Computed values

With r²SCAN+rVV10, we obtain for wurtzite GaN with 4.17% Be and 4.17% Zr on the cation sublattice (zero stress, one Ga44Be2Zr2N48 special quasirandom structure (SQS)) a mean basal-plane Born effective charge of N (⊥ c) of -2.66 e and a mean Born effective charge of nitrogen parallel to the c axis of -2.80 e.